Simulation summary

Mo3B2 (P4/mbm), Y substituting for Mo (12-fold site), 8.33% Y; HSE; density of states within about 0.4 eV of the Fermi level: 0.397 states/eV per atom
Zr4GaGeC2 (P-6m2); r2SCAN+SOC; density of states within about 0.4 eV of the Fermi level: 0.324 states/eV per atom
Sc8P3Te3S (R-3m), neutral point defect V_Sc (5-fold site), 30-atom host supercell; rev-vdW-DF2; density of states within about 0.4 eV of the Fermi level: 0.549 states/eV per atom
Ag3Cu2 (I4/mmm); GGA-PBEsol (remark: doubtful); density of states within about 0.4 eV of the Fermi level: 0.253 states/eV per atom
Ca2NbPt3Ge4 (P-4m2), neutral Ge vacancy (site 1 of 3), 30-atom cell; r²SCAN; density of states within about 0.4 eV of the Fermi level: 0.447 states/eV per atom
Ti4GaC3 MAX phase; GGA-PBEsol; density of states within about 0.4 eV of the Fermi level: 0.262 states/eV per atom
Au2In3Sb (P-4m2), point defect Pb_In (site 3 of 3), 16.7% Pb-doped; HSE; density of states within about 0.4 eV of the Fermi level: 0.319 states/eV per atom
silver gallium telluride (R3m), point defect S_Te (next to 1 Ag and 3 Ga), 1/14 substitution; GGA-PBEsol; density of states within about 0.4 eV of the Fermi level: 0.293 states/eV per atom
MgYIr4 (F-43m); GGA-PBEsol; density of states within about 0.4 eV of the Fermi level: 0.802 states/eV per atom
HfRh6Ga (P4/mmm), neutral point defect O_i, 32-atom host supercell; TM; density of states within about 0.4 eV of the Fermi level: 0.767 states/eV per atom
Hf4MoPd3 (P4/mmm), neutral point defect V_Hf (8-fold site), 32-atom host supercell; rev-vdW-DF2; density of states within about 0.4 eV of the Fermi level: 0.799 states/eV per atom
Sc5CNCl7 (Cm), middle dopant pair; HSE; density of states within about 0.4 eV of the Fermi level: 0.117 states/eV per atom